Calculated properties

| Crystal | Case | Method | Remark | Equilibrium mole fraction at the temperature corresponding to a vapor pressure of 1 mmHg |
|---|---|---|---|---|
| gaseous RhC22H38N4 in the saturated vapor over solid Rh2(C11H19N2)4 (C11H19N2 has SMILES CC(C)(C)c1cc(C(C)(C)C)[n-]n1) | molecular solid crystallizing in C2/c, primitive cell containing 2 formula units | rev-vdW-DF2 | this method missed its lab check on differences between like compounds; melting and decomposition are ignored; this method overstates metal-organics' vapor pressures, on average over tenfold; this functional's sublimation energies depend on the pseudopotentials | 3.6e-09 |
| gaseous In2(C5H9O2)2(C4H9)4 in the saturated vapor over solid In2(C5H9O2)2(C4H9)4 (C5H9O2 has SMILES [O-]CC1CCCO1, C4H9 has SMILES [CH2-]C(C)C) | molecular crystal, space group P-1, 1 formula unit per primitive cell, hypothetical packing copied from the Al analogue | r2SCAN-D4//rev-vdW-DF2 | the same calculation in rev-vdW-DF2 missed its lab check on differences between like compounds; melting and decomposition are ignored; this method overstates metal-organics' vapor pressures, on average over tenfold | 1 |
| gaseous Zr2(C6H15NSi)2(NMe2)4 in the saturated vapor over solid Zr2(C6H15NSi)2(NMe2)4 (C6H15NSi has SMILES CC[Si]([N-2])(CC)CC) | molecular crystal, sp. gr. P21/c, Z(primitive) = 2, assumed isotypic with the Ti analogue | rev-vdW-DF2 | this method missed its lab check on differences between like compounds; melting and decomposition are ignored; this method overstates metal-organics' vapor pressures, on average over tenfold; this functional's sublimation energies depend on the pseudopotentials | 1 |